Calculated properties

Within HSE06, an ultrathin sheet of monoclinic Sc$_{2}$STe$_{2}$ (space group Cm) (2 layers) is found to have a calculated smallest direct gap of 0.671 eV.